Computed values

The magnesium-boron pair (Mg_Al–B_Al) in AlN (charge 0, spin 1/2, about Cs symmetry, nucleus: Mg with 4 N at 2.02 to 2.12 Å, part of the defect, 3.08 Å from the atom with the most spin) was studied in HSE06 (remark: the isotropic part lacks core polarization), where its A_iso(²⁵Mg) equals 0.00 MHz and its axial component b of the ²⁵Mg hyperfine tensor (A∥ = A_iso + 2b) equals -0.11 MHz. Within RPBE//r²SCAN+rVV10, the reaction Zr* + 4 F* + Htfac(g) → ZrF3(tfac)(g) + HF(g) (tfac = trifluoroacetylacetonate) at the added Zr atom (originally bonded to 6 F) on β-ZrF₄(100) with one added ZrF₄ unit (1.54 nm² surface cell) (remark: r2SCAN+rVV10 missed its lab check on which materials etch) is found to have an overall reaction energy, normalized per atom removed of 0.01 eV. An As atom (bonded to 3 H, and to W of the surface) of intact adsorbed AsH3 on bare W(110) (coverage 0.88 per nm²) was studied in RPBE ΔSCF on r²SCAN+rVV10 geometries (remark: not checked against measurements; at best metastable, as a reacted form is lower), where its As 3d5/2 BE shift from As with 3 bonded H neighbors in AsH₃ vapor (WF of the adsorbate-free surface added) equals -1.81 eV. Within r²SCAN, an In atom (with a share of the trapped electrons; neighbours O at 2.09, 2.18, 2.19 and 2.33 Å; nearest metal Ga at 2.96 Å; 1.95 Å from the defect) at an O vacancy (charge 0; the missing O was bonded to 3 In and 1 Ga; nearest metals Ga at 1.8 Å, In at 2.0 Å, In at 2.0 Å, In at 2.8 Å and In at 3.6 Å) in indium gallium oxide (amorphous, 1 In per 2 Ga) (remark: such values missed their lab check, which had only other elements; a learned potential made the glass) is found to have a QCC C_Q for In-115 of 196 MHz and a η (EFG) of 0.82.